Task: estimate the DFT-LDA result for WMoSe4 (P-6m2, hexagonal) (-1.6% biaxial strain in the (0001) plane).
Answer: harmonic average of the effective mass of holes over crystal directions 1.018 m₀, ΔE vs. the undeformed cell 8.164 meV/atom and average in-plane stress (tensile positive) -4.111 GPa

Q: What does DFT-LDA give for InGaAlP3 (Imm2, orthorhombic)?
A: The harmonic average of the effective mass of holes over crystal directions is 0.223 m₀.

Q: What does DFT-LDA give for alpha-GaPO4 (P3121) (-1.2% biaxial strain in the (0001) plane) (remark: doubtful)?
A: The harmonic average of the effective mass of holes over crystal directions is 8.117 m₀.

Q: What does WC give for Sr2SnZrO6 (Fm-3m, cubic)?
A: The harmonic average of the effective mass of holes over crystal directions is 1.221 m₀.

Q: What does GGA-PBE give for SnSi3O8 (Immm, orthorhombic)?
A: The harmonic average of the effective mass of holes over crystal directions is 1.397 m₀, the shear modulus (VRH average) is 141.9 GPa and the VRH-averaged elastic modulus E is 353.8 GPa.

Task: estimate the GGA-PBE result for InSc3O6 (Cm, monoclinic) (+3.6% biaxial strain in the (010) plane) (remark: doubtful).
Answer: harmonic average of the effective mass of holes over crystal directions 3.407 m₀

Q: What does GGA-PBEsol give for Mg2SnSiN4 (I-4, tetragonal) (-2% biaxial strain in the (001) plane)?
A: The harmonic average of the effective mass of holes over crystal directions is 1.186 m₀, the ΔE vs. the undeformed cell is 4.880 meV/atom and the average in-plane stress (tensile positive) is -3.234 GPa.

Q: What does GGA-PBE give for SrAl2SnO6 (R3, rhombohedral) (remark: doubtful)?
A: The harmonic average of the effective mass of holes over crystal directions is 2.286 m₀.

Task: estimate the GGA-PBE result for InGa2N3 (I-4m2, tetragonal) (+1% uniaxial strain along [001]).
Answer: harmonic average of the effective mass of holes over crystal directions 0.161 m₀, ΔE vs. the undeformed cell 0.481 meV/atom and longitudinal stress in uniaxial tension (+) or compression (−) 1.306 GPa

Task: estimate the PBE+D3(BJ) result for Sb2SSeTe (R3m, rhombohedral) (+1.5% biaxial strain in the (0001) plane, other dimensions held).
Answer: harmonic average of the effective mass of holes over crystal directions 0.227 m₀, ΔE vs. the undeformed cell 4.219 meV/atom and average in-plane stress (tensile positive) 1.661 GPa

Task: estimate the GGA-PBEsol result for Ga3AlAs3Sb (Cm, monoclinic).
Answer: harmonic average of the effective mass of holes over crystal directions 0.081 m₀

Task: estimate the GGA-PBE result for SnSiC2 (P-4m2, tetragonal) (+1.6% uniaxial strain along [100], other dimensions held).
Answer: harmonic average of the effective mass of holes over crystal directions 0.366 m₀, ΔE vs. the undeformed cell 3.433 meV/atom and longitudinal stress in uniaxial tension (+) or compression (−) 5.436 GPa